Computed values

LDA gives Cl substituting for Se in TaW3S6Se2 (space group Pmm2) (1 in 4) (remark: doubtful: it includes the strain energy of another functional's geometry) a ΔE_sub of -1.14 eV. r²SCAN gives a neutral uranium vacancy (VU) in orthorhombic UWB4 (space group Cmmm, #65) (24-atom simulation cell) (remark: doubtful) a total spin moment ms of the cell of 4.469 Bohr magnetons. r²SCAN predicts that a neutral copper vacancy (VCu) (site 1 of 4) in tetragonal Cu9ZnGa2 (space group P4/mmm, #123) (48-atom simulation cell) has an electronic density of states near the Fermi level (within about 0.4 eV) of 0.276 states/eV per atom. HSE06 predicts that tetragonal Pd2AgSn (space group P4/mmm, #123) has an electronic density of states near the Fermi level (within about 0.4 eV) of 0.381 states/eV per atom. PET-MAD-S 1.6 (machine-learned potential) predicts that hexagonal Nb4AgSnC2 (space group P-6m2, #187) has a V/N of 15.4 A^3/atom. r²SCAN predicts that tetragonal MnFe4PtNi4 (space group P4mm, #99) has an electronic density of states near the Fermi level (within about 0.2 eV) of 0.677 states/eV per atom, a spin polarization ratio near the Fermi energy of -60.16 % and a maximum spin magnetic moment on a single atom of 3.790 Bohr magnetons. HSE06 predicts that neutral arsenic on the gallium site (AsGa) (site 3 of 6) in rhombohedral Ga6AlAs6Sb (space group R3m, #160) (42-atom simulation cell) has a theoretical largest energy gap near the Fermi level of 0.601 eV and a theoretical ε(lowest unoccupied) − ε(highest occupied) of 0.601 eV. PBEsol predicts that Ag2Cu7 (space group R-3) has a V/N of 12.6 A^3/atom. PET-MAD-S 1.6 (machine-learned potential) gives Mo8AlCdGe2C4 (space group Imm2) an arithmetic mean of the Voigt and Reuss shear moduli of 93.18 GPa, a Young's modulus E in the Hill approximation of 234.2 GPa, a maximum zone-centre vibrational frequency of the computational cell of 658.8 cm⁻¹, an energy relative to the composition-weighted average of Mo4AlGeC2 and Mo4CdGeC2 in their P-6m2 forms of 10.57 meV per atom, a νH of 0.257 and a polycrystalline longitudinal sound velocity of 5.835 km s⁻¹. r2SCAN+SOC predicts that a (1 0 0)-oriented monoclinic Sr2Pt2Al3 surface (space group C2/m, #12) (thickness t = 4.9 Å) (remark: doubtful: it includes the strain energy of another functional's geometry) has a surface energy of 0.97 J/m^2. PET-MAD-S 1.6 (machine-learned potential) gives cubic RuPdZnGa (space group F-43m, #216) an E_form of -0.46 eV atom⁻¹. HSE06 gives orthorhombic Ti2VSi2Ge (space group Cmmm, #65) (remark: doubtful: it includes the strain energy of another functional's geometry) an E_form of -0.47 eV atom⁻¹. optB88-vdW gives Mg8Ru3RhIr2Au2 (space group Pm) (remark: doubtful: the average over energy may be far from the value at the Fermi level itself, and can even change the other way) an electronic density of states near the Fermi level (within about 0.4 eV) of 0.843 states/eV per atom. HSE06 predicts that tetragonal InSn3Se4 (space group P4/mmm, #123) has an electronic density of states near the Fermi level (within about 0.2 eV) of 0.154 states/eV per atom. HSE06 predicts that neutral niobium on the titanium site (NbTi) in rhombohedral TiNb2Ru4Al (space group R-3m, #166) (32-atom simulation cell) has an electronic density of states near the Fermi level (within about 0.4 eV) of 0.282 states/eV per atom. rev-vdW-DF2 gives a vanadium substitutional on zirconium in monoclinic ZrTeSe4 (space group P2/m, #10) (on 1 of 4 sublattice sites) a total spin moment ms of the cell of 0.999 Bohr magnetons and a maximum spin magnetic moment on a single atom of 1.174 Bohr magnetons. LDA gives a (0001)-oriented hexagonal hafnium digermanide surface (space group P6222, #180) (thickness t = 16.3 Å) (remark: doubtful) an electronic density of states near the Fermi level (within about 0.2 eV) of 0.474 states/eV per atom. LDA predicts that a (0 1 0)-oriented triclinic CuClI surface (space group P-1, #2) (thickness t = 11.7 Å) has an electronic density of states near the Fermi level (within about 0.2 eV) of 1.149 states/eV per atom. PBEsol gives a (1 0 0)-oriented ThCr2Si2-type HoFe2Si2 surface (space group I4/mmm, #139) (thickness t = 3.9 Å) (remark: doubtful) a net magnetization of 1.27 Bohr magnetons per atom. PBEsol predicts that orthorhombic FeAg3F7 (space group Cmmm, #65) (remark: not the ground state) has an E_form of -1.40 eV atom⁻¹. r²SCAN predicts that a (1 0 0)-oriented orthorhombic HfZrBi surface (space group Pnma, #62) (thickness t = 11.2 Å) has a mean NN distance of 2.963 angstrom, a slab thickness between the outermost nuclei of 9.498 angstrom and a minimum nearest-neighbour distance of 2.874 angstrom. B3LYP gives NaLiN6 (space group P2/m) (remark: doubtful: it includes the strain energy of another functional's geometry) an energy relative to the composition-weighted average of LiN3 and NaN3 in their C2/m forms of 13.21 meV per atom. PBEsol predicts that neutral nitrogen on the lithium site (N_Li) (next to 4 Li, 4 N and 2 V) in tetragonal lithium nitridovanadate (space group P42/nmc, #137) (48-atom simulation cell) has a mean outward relaxation of the nearest neighbours around the defect of 0.046 angstrom and a largest atomic shift in the host crystal of 0.543 angstrom. HSE06 gives a gold substitutional on hafnium (AuHf) in rock-salt hafnium monocarbide (space group Fm-3m, #225) (on 1 of 16 sublattice sites) a ΔE_sub of 7.69 eV. r²SCAN predicts that a (1 0 0)-oriented tetragonal Pd7GaAs2 surface (space group I4/mmm, #139) (thickness t = 7.9 Å) has a mean NN distance of 2.481 angstrom, a slab thickness between the outermost nuclei of 6.294 angstrom and a minimum nearest-neighbour distance of 2.432 angstrom. PET-OMAD-S (machine-learned potential) predicts that tetragonal SrRuSi3 (space group I4mm, #107) has a V/N of 17.7 A^3/atom. MGGAC gives a neutral selenium vacancy (VSe) (next to 1 Bi and 2 In) in monoclinic Bi2InSe4Cl (space group C2/m, #12) (24-atom simulation cell) (remark: doubtful) a theoretical largest energy gap near the Fermi level of 1.597 eV and a theoretical ε(lowest unoccupied) − ε(highest occupied) of 0.000 eV. HSE06 predicts that neutral yttrium on the palladium site (YPd) (13-fold site) in trigonal CaYPd8B2 (space group P-31m, #162) (36-atom simulation cell, with respect to the elemental phases) (remark: doubtful: it includes the strain energy of another functional's geometry) has an E_form of 1.03 eV. HSEsol predicts that a (0 1 0)-oriented orthorhombic TaNb2Mo3 surface (space group Amm2, #38) (thickness t = 8.0 Å) has a work function of 3.69 eV. r2SCAN+D4 predicts that a neutral gallium vacancy (VGa) (site 4 of 5) in monoclinic In2Ga5P4As3 (space group Cm, #8) (28-atom simulation cell, with respect to the elemental phases) has an E_form of 4.43 eV. PBEsol predicts that Nb substituting for V in Sc2VRh5B2 (space group P4/mbm) (1 in 4) has an electronic density of states near the Fermi level (within about 0.4 eV) of 0.553 states/eV per atom, a spin polarization ratio near the Fermi energy of 27.78 %, a total spin moment ms of the cell of 2.962 Bohr magnetons and a maximum spin magnetic moment on a single atom of 0.952 Bohr magnetons. r²SCAN gives rhombohedral Li4CaSb2 (space group R-3m, #166) a V/N of 21.9 A^3/atom.